Computed values

With DFT-r2SCAN, we obtain for CoPd (10-10) in P-3m1 (slab thickness = 4.5 Å) (remark: doubtful: it includes the strain energy of another functional's geometry) an E_surf of 1.71 J/m².